Calculated properties

When the aqueous cleavage of the Si-O bond of SiF3-OSi(OH)3 (a cluster model of SiO2) by OH⁻ (2 further explicit waters, etchant at 1 mol/L, associative path) is calculated with ωB97M-V/SMD//B3LYP-D4 (remark: this method missed its lab check), the Gibbs energy barrier at 25 °C (largest rise from the reactants or any minimum reached first) is 73.8 kJ/mol and the log10 of the Eyring rate per bond in s⁻¹ (25 °C, 1 mol/L of etchant) is -0.1.
We ran HISS on interstitial H in amorphous In-Ga-Zn oxide (In:Ga:Zn = 10:1:1) (remark: a learned potential made the glass; not checked against measurements) and found that its standard deviation over sites of the lowest single-hop barrier (charge +1, the proton moves to another O) is 0.29 eV.
When V_O with 2 added F near the a-HfO2/a-SiO2 interface (2.0 Å into the amorphous HfO2 from interface 1) is calculated with hybrid DFT (HSE06) (remark: one site in one model; a metastable level; the glass itself may hold the carrier; this method missed its lab check), the transition level above valence band of amorphous HfO2 (+1/0) is 0.61 eV.
When hydrolysis of the Mo–O bond in the MoO3 cluster model MoO2(OH)-OMoO2OH by H2O in aqueous solution (4 further explicit waters, in pure water, hydrolysis) is calculated with ωB97M-V/SMD//B3LYP-D4 (remark: this method missed its lab check; the metal has fewer neighbors than in many solids, so may react far more easily than its film; the metal may hold too few waters; ωB97M-V's barriers on metals are below measured ones; forms with a further bridge, which can be much lower, were left out), the gas-phase electronic part of the Gibbs energy barrier at 25 °C is -22.8 kJ/mol, the continuum solvation part of the Gibbs energy barrier at 25 °C is 65.1 kJ/mol, the zero-point part of the Gibbs energy barrier at 25 °C is -13.1 kJ/mol, the thermal enthalpy part of the Gibbs energy barrier at 25 °C is -2.0 kJ/mol and the entropic (-TΔS) part of the Gibbs energy barrier at 25 °C is 2.4 kJ/mol.
When the band of the O-H stretch of weakly hydrogen-bonded OH bonded to Si (2 modes per cell) at the reacting site before the step O-H* + O-HfBr3* → (O)2HfBr2* + HBr (earlier: HfBr4 binds at O-H and loses Br as HBr) on amorphous SiO2 surface carrying 4.1 × 10¹⁴ OH/cm² (1.5 nm² cell) is calculated with rev-vdW-DF2 (remark: not checked against measurements; one small patch, and a learned potential made the glass), the infrared intensity (per cell, field normal to the surface) is 260 km/mol.
We ran RPBE//r²SCAN+rVV10 on the reaction O-H* + Zr(NMe2)4 → O-Zr(NMe2)3* + HNMe2 (first ligand exchange) on hydroxylated wurtzite ZnO(10-10) with 3.0 terminal OH, 3.0 bridging OH and 3.0 H2O per nm² (1.34 nm² cell) (remark: r2SCAN+rVV10 missed its lab check on barriers; a barrierless path may exist; a higher saddle may lie on the way; a lower path may exist; the saddle covers only a later part of the step) and found that its activation barrier (from the start of the path) is 0.32 eV, its transition-state energy (relative to the separated reactants) is 0.81 eV and its overall barrier (largest rise from any state to a later one, desorption included) is 0.81 eV.
When the reaction Al(dmap)Cl* → AlCl* + dmap* on Al-terminated NiAl(100) (dmap: 1-dimethylamino-2-propoxide) is calculated with optB88-vdW//rev-vdW-DF2 (remark: this method puts whole depositions too far uphill), the reaction energy (each species adsorbed separately) is -0.20 eV.
When the transition state for diffusion of S into the Si-terminated MnP-type RhSi(011) surface (axes b < a < c, 1.3 S atoms/nm², between its most stable site on the surface and that up to 2.15 Å deep) is calculated with rev-vdW-DF2 (remark: the saddle leads to a state with a displaced host atom), the largest displacement of a host atom is 0.97 Å and the strain energy of the host lattice is 3.34 eV.
We ran DLPNO-CCSD(T)/CBS//B3LYP-D4 plus ωB97M-V/SMD solvation on HF attack on a SiF3-OSi(OH)3 cluster representing SiO2 with Si–O bond rupture in aqueous medium (1 further explicit water, etchant at 1 mol/L, associative path) (remark: this method missed its lab check) and found that its Gibbs energy of the reactant complex relative to the separated reactants (25 °C) is 28.0 kJ/mol, its Gibbs energy of the first transition state relative to the separated reactants (Si-F forms and H transfer, 25 °C) is 43.2 kJ/mol, its Gibbs energy of the first intermediate relative to the separated reactants (adduct, 25 °C) is 31.5 kJ/mol, its Gibbs energy of the second transition state relative to the separated reactants (H transfer, 25 °C) is 36.5 kJ/mol and its Gibbs energy of the product complex relative to the separated reactants (25 °C) is 36.0 kJ/mol.
When an isolated ZnO(0001) slab of 7 cation planes built from the P6_3mc wurtzite phase (2×2 cell, with 2 × (OH⁻ added on the positive face and H⁺ added on the negative face), doped with 1 Ca for Zn per 36 Å² cell, dopants in the outermost cation layer at the polarization's positive face) is calculated with r²SCAN on r²SCAN+rVV10 geometries (remark: not checked against measurements; sensitive to the arrangement of H), the change on doping in the vacuum-level step (polarization's positive face minus polarization's negative face) is 0.42 eV.
We ran r²SCAN+rVV10 on a shorted capacitor of polar (Pca21) Hf0.5Zr0.5O2 (111) between Ir(111) electrodes (6 cation planes thick, ordered alloy, fcc Ir strained to fit the film, abrupt single-domain model, polarization counted from cubic fluorite, polarized from bottom to top, with one O vacancy just under cation plane 3 from the bottom (by its place in the cubic fluorite), on a site that is fourfold in the bulk, one per 45 Å², neutral cell, planes counted from the interface that the polarization points away from) (remark: not checked against measurements) and found that its out-of-plane polar cation-anion offset in cation plane 1 is -0.10 Å, its out-of-plane polar cation-anion offset in cation plane 2 is -0.07 Å, its out-of-plane polar cation-anion offset in cation plane 3 is 0.21 Å, its out-of-plane polar cation-anion offset in cation plane 4 is 0.22 Å, its out-of-plane polar cation-anion offset in cation plane 5 is 0.23 Å and its out-of-plane polar cation-anion offset in cation plane 6 is 0.30 Å.
When Ru thermal ALD on the Ru(10-11) surface with Ru(acac)3 as the precursor and O2 as the co-reactant (doses: 10 Pa for 2 s then 100 Pa for 10 s, with 5 s purges, acac: acetylacetonate) is calculated with a mean-field microkinetic model on r²SCAN+rVV10//rev-vdW-DF2 (worse than guessing on published processes) (remark: this model missed its lab check; the precursor already loosens a ligand as it lands; the model has no sink for the precursor's carbon, so any that stays limits growth; no sign that the precursor is stable; saturation is unsure, as dense layers rebuild the surface), the highest temperature of the ALD window (scanned from 50 to 400 °C) is 400 °C.
When an O atom (bonded to 2 Ga and 1 Zn at 1.85 to 1.95 Å) in amorphous Ga-Zn oxide (Ga:Zn = 5:1) (defect-free, quenched sample 8) is calculated with r²SCAN with semicore states (remark: such values missed their lab check; a learned potential made the glass; the sign means little, as η is near 1), the quadrupole coupling C_Q of ¹⁷O is -3.42 MHz.
When the aqueous scission of the silicon–oxygen bond in Si(OSiH3)(OH)2-OH (a molecular model for SiO2) by H3PO4 in the presence of H3O⁺ (3 further explicit waters, etchant at 1 mol/L, its parts already together, a second alternative to the lowest path found, associative path) is calculated with ωB97M-V/C-PCM//B3LYP-D4 (remark: this method missed its lab check), the Gibbs energy barrier at 25 °C (largest rise from the reactants or any minimum reached first) is 73.2 kJ/mol.
When amorphous LaAlO3 with one added Co atom (charge +2, mean over cells) is calculated with DD-PBE0 on r²SCAN geometries (remark: not checked against measurements; a learned potential made the glass; a lower path may be missing), the barrier to migrate 10 Å from its lowest site is 2.69 eV.
We ran r²SCAN on r²SCAN+rVV10 geometries on Gd_Hf–V_O complex at the 180° (100) domain wall in orthorhombic Pca2_1 Hf0.5Zr0.5O2 (with the tetragonal pattern reversed and the polar layers in register, cations ordered in planes that alternate along c, charge +1, defect at (0, 0, 0) and (0.25, -0.25, 0.25) of the non-polar parent's cell, 3-fold O site, one defect per 51 Å² of wall) (remark: not checked against measurements; uncorrected for its images' field, which can attract the wall) and found that its size of its energy difference between the two domains is 0.007 eV.